6H-SiC, (11-20) biaxial strain, ε = +2%; DD-RSH-CAM; calculated direct band gap 4.269 eV [lab value: unstrained SiC (3C, F-43m): smallest direct gap = 6.0 eV (298 K)]
KNaBa<sub>2</sub>Br<sub>6</sub> (#146), (0001) biaxial strain, ε = -1.5%; evGW@r2SCAN; calculated direct band gap 7.685 eV
B<sub>4</sub>PBiSb<sub>2</sub> (#160); evGW0@PBEsol; calculated direct band gap 0.824 eV
zinc-blende CaO; GGA-PBEsol; calculated direct band gap 3.931 eV [lab value: CaO (phase not stated): smallest direct gap = 6.88 eV (2 K, at X)]